First-principles data

formula & system & functional & remark & lowest segregation energy, referenced to a substitutional site in bulk CuAl$_{2}$ (negative values favour segregation) [eV] \\
\hline
In substituting for Cu at the (211) twin boundary in θ-CuAl2 & one solute atom per 0.74 nm² & PBEsol & not checked against measurements; a lower, rearranged form isn't counted & -0.38 \\